First-principles data

low-density a-InGaZnO₄ (ρ = 5.53 g/cm³), H atom (neighbours In at 1.97 Å (which has 4 O), In at 1.98 Å (5 O), In at 2.40 Å (4 O); nearest O at 2.43 and 2.50 Å) at an O vacancy holding one H (charge 0; as H on metal; the missing O was bonded to 3 In and 1 Zn; nearest metals In at 1.8 Å, Zn at 2.2 Å, In at 2.5 Å, In at 2.7 Å and In at 2.8 Å); HSE06 on r²SCAN geometries (remark: a learned potential made the glass; it may ionize in a larger cell; this form is never the stable one in HSE06); spin-up minus spin-down s-electron count in the atomic PAW sphere 0.015 electrons